HfTiP₂ (space group P-3m1) | r²SCAN | width of the photon-energy range with hyperbolic dispersion: 0.00 eV | interband ε2 averaged over 800–2500 nm: 36
Ca₂Pd₂Cu (space group Fdd2) | r²SCAN | width of the photon-energy range with hyperbolic dispersion: 0.00 eV | interband ε2 averaged over 800–2500 nm: 34
Ru₅Al₆ (space group Immm) | r²SCAN | width of the photon-energy range with hyperbolic dispersion: 0.00 eV | interband ε2 averaged over 800–2500 nm: 29
ZrZnAl2 (space group P4/mmm) | r²SCAN | width of the photon-energy range with hyperbolic dispersion: 0.00 eV | interband ε2 averaged over 800–2500 nm: 11
ScAu₄Zn₂Al (space group R-3m) | r²SCAN | width of the photon-energy range with hyperbolic dispersion: 0.00 eV | interband ε2 averaged over 800–2500 nm: 45
BaCu₆Si₂ (space group P4/mmm) | r²SCAN | width of the photon-energy range with hyperbolic dispersion: 0.00 eV | interband ε2 averaged over 800–2500 nm: 30
Ir₂Cu₃Zn₄ (space group C2/m) | r²SCAN | width of the photon-energy range with hyperbolic dispersion: 0.00 eV | interband ε2 averaged over 800–2500 nm: 41
Mg₂Ag₃ (space group I4/mmm) | r²SCAN | width of the photon-energy range with hyperbolic dispersion: 0.00 eV | interband ε2 averaged over 800–2500 nm: 22